r2SCAN+rVV10 run on (100) monoclinic SnN2Se2 surface [C2/m], top layer Se, then N, from the bulk band edges finished: electron affinity = 5.5 eV
DFT (r2SCAN) run on A15 Mo3Ga [Pm-3n], (100) surface, ending in Mo over Mo2Ga finished: work function = 4.1 eV